Calculated properties

* Ni at the bcc Mo Σ13 (431)[-111] symmetric tilt boundary, most energetically favourable interstice, solute density of one atom per 1.01 nm²: r²SCAN (remark: this method missed its lab check) E_seg relative to a substitutional site in bulk Mo (negative if bound) -0.53 eV